Calculated properties

crystal & symmetry & method & result \\
\hline
Fe(CO$_{3}$)(SO$_{4}$) & P$\bar{1}$ & r2SCAN+U+rVV10 & main component V$_{zz}$ of the EFG tensor at Fe -2.26 ×10²¹ V/m²; EFG asymmetry parameter η at the Fe site 0.20; main component V$_{zz}$ of the EFG tensor at C 2.76 ×10²¹ V/m²; EFG asymmetry parameter η at the C site 0.19; main component V$_{zz}$ of the EFG tensor at S -1.60 ×10²¹ V/m²; EFG asymmetry parameter η at the S site 0.38 \\
Li$_{4}$ScOsO$_{6}$ & C2 & DFT (r2SCAN) & main component V$_{zz}$ of the EFG tensor at Sc 1.01 ×10²¹ V/m²; EFG asymmetry parameter η at the Sc site 0.31; absolute value of eQV_zz/h at the scandium nucleus 5.39 MHz; highest Sc NQR frequency 1.14 MHz \\
Sr2Ga7Sn & P-4m2 & DFT (r2SCAN) & main component V$_{zz}$ of the EFG tensor at Sr 1.41 ×10²¹ V/m²; EFG asymmetry parameter η at the Sr site 0.32; absolute value of eQV_zz/h at the strontium nucleus 10.4 MHz; highest Sr NQR frequency 1.72 MHz; main component V$_{zz}$ of the EFG tensor at Sn -12.7 ×10²¹ V/m²; EFG asymmetry parameter η at the Sn site 0.00 \\
C$_{26}$H$_{22}$Bi$_{2}$Br$_{6}$S$_{4}$ & P$\bar{1}$ & r2SCAN+rVV10 & main component V$_{zz}$ of the EFG tensor at Bi -13.4 ×10²¹ V/m²; EFG asymmetry parameter η at the Bi site 0.14; absolute value of eQV_zz/h at the bismuth nucleus 137 MHz; highest Bi NQR frequency 22.8 MHz \\
CuInSb$_{2}$S$_{5}$ & Cmc2$_{1}$ & DFT (r2SCAN) & main component V$_{zz}$ of the EFG tensor at Cu -1.77 ×10²¹ V/m²; EFG asymmetry parameter η at the Cu site 0.50; absolute value of eQV_zz/h at the copper nucleus 9.43 MHz; highest Cu NQR frequency 4.91 MHz; main component V$_{zz}$ of the EFG tensor at In 11.7 ×10²¹ V/m²; EFG asymmetry parameter η at the In site 0.46 \\
Pb$_{2}$BiFeO$_{6}$ & C2/m & r2SCAN+U & main component V$_{zz}$ of the EFG tensor at Fe -1.34 ×10²¹ V/m²; EFG asymmetry parameter η at the Fe site 0.58 \\
YbPd$_{2}$Ge$_{2}$ & I4/mmm & DFT (r2SCAN) & main component V$_{zz}$ of the EFG tensor at Pd 1.46 ×10²¹ V/m²; EFG asymmetry parameter η at the Pd site 0.00; absolute value of eQV_zz/h at the palladium nucleus 23.2 MHz; highest Pd NQR frequency 6.97 MHz; main component V$_{zz}$ of the EFG tensor at Ge 4.26 ×10²¹ V/m²; EFG asymmetry parameter η at the Ge site 0.00 \\
Cs$_{2}$Ni$_{3}$F$_{8}$ & C2/m & r2SCAN+U & main component V$_{zz}$ of the EFG tensor at Cs -18.8 ×10²¹ V/m²; EFG asymmetry parameter η at the Cs site 0.29; absolute value of eQV_zz/h at the cesium nucleus 1.56 MHz; highest Cs NQR frequency 0.332 MHz \\
Ti$_{3}$TaRu$_{2}$ & P4/mmm & DFT (r2SCAN) & main component V$_{zz}$ of the EFG tensor at Ta 10.6 ×10²¹ V/m²; EFG asymmetry parameter η at the Ta site 0.00; absolute value of eQV_zz/h at the tantalum nucleus 810 MHz; highest Ta NQR frequency 173 MHz; main component V$_{zz}$ of the EFG tensor at Ru -0.63 ×10²¹ V/m²; EFG asymmetry parameter η at the Ru site 0.00 \\
Hg3S2F2 & I213 & DFT (r2SCAN) & main component V$_{zz}$ of the EFG tensor at S -3.17 ×10²¹ V/m²; EFG asymmetry parameter η at the S site 0.00; absolute value of eQV_zz/h at the sulfur nucleus 5.31 MHz; highest S NQR frequency 2.66 MHz; main component V$_{zz}$ of the EFG tensor at F -1.91 ×10²¹ V/m²; EFG asymmetry parameter η at the F site 0.00 \\
Y2ScMgO & P4/mmm & DFT (r2SCAN) & main component V$_{zz}$ of the EFG tensor at Mg -0.19 ×10²¹ V/m²; EFG asymmetry parameter η at the Mg site 0.00; absolute value of eQV_zz/h at the magnesium nucleus 0.915 MHz; highest Mg NQR frequency 0.274 MHz; main component V$_{zz}$ of the EFG tensor at O -0.53 ×10²¹ V/m²; EFG asymmetry parameter η at the O site 0.00 \\
Co(OH)$_{2}$ & C2/m & r2SCAN+U+rVV10 & main component V$_{zz}$ of the EFG tensor at Co 10.7 ×10²¹ V/m²; EFG asymmetry parameter η at the Co site 0.18; absolute value of eQV_zz/h at the cobalt nucleus 109 MHz; highest Co NQR frequency 23.3 MHz; main component V$_{zz}$ of the EFG tensor at O 11.5 ×10²¹ V/m²; EFG asymmetry parameter η at the O site 0.03 \\